[PW91] C54 TiSi2 (Fddd), (001) surface, 8.5 Å film (remark: doubtful: it includes the strain energy of another functional's geometry): surface energy σ = 1.8 J/m²